r2SCAN meta-GGA run on AgBaSScSe₂ in Cmcm, #63 finished: field gradient Vzz (Ag) = 0.67 ×10²¹ V/m², field gradient's asymmetry (Ag) = 0.94, field gradient Vzz (Ba) = 3.10 ×10²¹ V/m², field gradient's asymmetry (Ba) = 0.08, quadrupole coupling size (Ba) = 17.7 MHz, highest NQR line (Ba) = 8.87 MHz